{"compound": "tetragonal Cu₂Zr₃", "space_group": "I4/mmm", "system": "at 4 GPa", "method": "HSE06 hybrid DFT", "frequency of the lowest Γ-point optical mode (negative values denote imaginary frequencies) [cm⁻¹]": 110.1}
{"compound": "cubic barium hexafluorosilicate", "space_group": "Fm3̄m", "system": "+4.5% biaxial strain in the (001) plane", "method": "r2SCAN meta-GGA", "remark": "doubtful: two programs disagree under PBEsol", "strain energy per atom [meV/atom]": 25.51}